At the PBEsol level, an As3 Sn4(10-11) slab (R-3m, rhombohedral) (3.5-Å-thick slab) shows a work function of 4.4 eV.

According to LDA, a Mo1 N3 Nb2(100) slab (Cmcm, orthorhombic) (4.4-Å-thick slab) has a work function of 4.2 eV.